DFT results

Crystal & Case & Method & Remark & Result \\
\hline
hydroxylated rutile SnO2(110) slab, 4.7 terminal OH and 4.7 μ-OH per nm² & O atom (in HOZn; bonded to H and Zn; accepting an H bond from O) of the adsorbed product of the step O-ZnEt* + H2O → O-Zn(OH)* + C2H6 (earlier: ZnEt2 binds at O-H and loses Et as C2H6), 0.78 nm⁻² coverage & HSE06 ΔSCF on r2SCAN+rVV10 geometries & not checked against measurements; the product may have lower forms & core-level O 1s binding-energy shift (relative to O bonded to 2 H in gaseous H2O) -3.67 eV \\
Hf0.5Zr0.5O2 (orthorhombic, (100) orientation) on SiO2 (amorphous) & O atom (bonded to 1 Si at 1.63 Å, 1 Zr at 2.05 Å and 1 Hf at 2.77 Å; 4.1 Å from the defect's centre; at the interface) at an O vacancy with added 2 H (charge 0; 0.3 Å into the amorphous SiO2 from the interface) in a stack & r2SCAN ΔSCF on HSE06 geometries & atoms' shifts narrowly missed their lab check; one small model of the interface; the alloy is an ordered stand-in; atoms move off their sites & core-level O 1s binding-energy shift (relative to the same atom without the defect) -0.05 eV \\
amorphous In-Ga-Zn oxide (In:Ga:Zn = 3:1:2) & O atom (neighbours Ga at 1.98 Å (which has 4 O), Zn at 2.11 Å (4 O), In at 2.12 Å (5 O), Ga at 2.22 Å (5 O); 2.39 Å from the defect) at an O vacancy (charge 0; the missing O was bonded to 3 In and 1 Ga; nearest metals In at 1.5 Å, Ga at 1.8 Å, In at 2.3 Å, In at 2.4 Å and Zn at 3.0 Å) & LAK ΔSCF on r2SCAN geometries & not checked against measurements; a learned potential made the glass; it may ionize in a larger cell & core-level O 1s binding-energy shift (relative to its element's mean in the defect-free film) -0.04 eV \\
amorphous In-Zn oxide (In:Zn = 1:1) & O atom (neighbours Zn at 1.97 Å (which has 3 O), Zn at 2.13 Å (5 O), Zn at 2.13 Å (4 O), In at 2.17 Å (6 O), Zn at 2.50 Å (5 O); 2.51 Å from the defect) at an O vacancy with one H 2.3 Å away (charge -1; as H on metal; the missing O was bonded to 1 In and 3 Zn; the metals nearest to the vacant site are In at 1.5 Å, Zn at 1.7 Å, Zn at 1.9 Å, Zn at 2.4 Å and Zn at 3.4 Å) & LAK ΔSCF on r2SCAN geometries & not checked against measurements; a learned potential made the glass; it may ionize in a larger cell; metals trap two of the electrons, and in HSE06 such forms are almost never as stable as charge +1; without the cell's charged background, about 0.2 eV higher per unit of positive charge & core-level O 1s binding-energy shift (relative to its element's mean in the defect-free film) -0.31 eV \\
amorphous multicomponent oxide with In, Ga and Zn cations in a mole ratio of 1:1:4 & O atom (neighbours Ga at 1.85 Å (which has 4 O), Zn at 1.89 Å (4 O), Zn at 1.92 Å (4 O)), defect-free quenched configuration #5 & LAK ΔSCF on r2SCAN geometries & not checked against measurements; a learned potential made the glass & core-level O 1s binding-energy shift (relative to its element's mean in the defect-free film) -0.17 eV \\
amorphous InGaZnO4 of low density (5.24 g/cm³) & O atom (neighbours Ga at 1.81 Å (which has 4 O), In at 2.06 Å (5 O), In at 2.11 Å (6 O); 2.13 Å from the defect) at an O vacancy (charge +2; the missing O was bonded to 1 In, 1 Ga and 1 Zn; nearest metals Ga at 2.4 Å, In at 2.5 Å, Zn at 2.6 Å, Ga at 2.8 Å and Zn at 3.3 Å) & r2SCAN ΔSCF & not checked against measurements; a learned potential made the glass; without the cell's charged background, about 0.2 eV higher per unit of positive charge & core-level O 1s binding-energy shift (relative to its element's mean in the defect-free film) 0.63 eV \\
Al2O3 on Al0.25Ga0.75N(0001) & O atom (bonded to 3 Al at 1.84 to 1.86 Å; 2.7 Å from the defect's centre; 5.0 Å into the amorphous Al2O3 from the interface at the Ga face (0001) of Al0.25Ga0.75N) at an O vacancy (charge +2; 3.6 Å into the amorphous Al2O3 from the interface at the Ga face (0001) of Al0.25Ga0.75N) in a stack & r2SCAN ΔSCF on HSE06 geometries & atoms' shifts narrowly missed their lab check; one small model of the interface; the glass has partly ordered; includes a wider rearrangement of the stack & core-level O 1s binding-energy shift (relative to the same atom without the defect) 1.32 eV \\
Al2O3 on In-terminated InP(001) & O atom (bonded to 2 Al at 1.78 to 1.81 Å and 1 In at 2.15 Å; 4.8 Å from the defect's centre; 1.2 Å into the amorphous Al2O3 from the interface) at an In dangling bond (backed by two P and one O) (charge +1; 0.9 Å into the InP from the interface) in a stack & r2SCAN ΔSCF on HSE06 geometries & atoms' shifts narrowly missed their lab check; one small model of the interface; includes a wider rearrangement of the stack & core-level O 1s binding-energy shift (relative to the mean line inside the amorphous Al2O3 without the defect) 0.39 eV \\
amorphous HfO2 on amorphous In2O3 & O atom (bonded to 1 Al at 1.84 Å, 1 In at 2.11 Å and 1 Hf at 2.14 Å; bonded to the added Al; 1.4 Å into the amorphous In2O3 from the interface) at Al on In's site with added H (charge +1; 3.5 Å into the amorphous In2O3 from the interface) in a stack & PBEsol ΔSCF on HSE06 geometries & atoms' shifts narrowly missed their lab check; one small model of the interface; includes a wider rearrangement of the stack & core-level O 1s binding-energy shift (relative to the mean line inside the amorphous In2O3 without the defect) 0.44 eV; initial-state part of the O 1s shift (relative to the mean line inside the amorphous In2O3 without the defect) 0.02 eV; final-state (screening) part of the O 1s shift (relative to the mean line inside the amorphous In2O3 without the defect) 0.42 eV \\
amorphous HfO2/amorphous SiO2 heterostructure & O atom (bonded to 2 Si at 1.67 to 1.71 Å and 1 Hf at 2.44 Å; 3.2 Å from the defect's centre; 1.5 Å into the amorphous SiO2 from the interface) at interstitial H (charge +1; 0.1 Å into the amorphous SiO2 from the interface) in a stack & HSE06 ΔSCF & atoms' shifts narrowly missed their lab check; one small model of the interface & core-level O 1s binding-energy shift (relative to the same atom without the defect) 0.50 eV \\
amorphous-Al2O3/β-Ga2O3(-201) stack & O atom (bonded to 3 Al at 1.73 to 1.86 Å; 2.4 Å from the defect's centre; 2.7 Å into the amorphous Al2O3 from the interface) at an O vacancy (charge 0; 4.4 Å into the amorphous Al2O3 from the interface) in a stack & r2SCAN ΔSCF on HSE06 geometries & atoms' shifts narrowly missed their lab check; one small model of the interface; the glass has partly ordered; includes this model's interface dipole & core-level O 1s binding-energy shift (relative to the mean line inside the β-Ga2O3 without the defect) 0.11 eV \\
amorphous In-Ga-Zn oxide (In:Ga:Zn = 2:1:2) & O atom (neighbours Ga at 1.88 Å (which has 4 O), Zn at 1.92 Å (3 O), In at 2.06 Å (4 O); 2.83 Å from the defect) at an O vacancy (charge +2; the missing O was bonded to 2 In and 1 Zn; nearest metals In at 2.2 Å, In at 2.3 Å, Zn at 2.5 Å, Zn at 2.9 Å and Ga at 3.5 Å) & r2SCAN ΔSCF & not checked against measurements; a learned potential made the glass; without the cell's charged background, about 0.2 eV higher per unit of positive charge & core-level O 1s binding-energy shift (relative to its element's mean in the defect-free film) 0.88 eV \\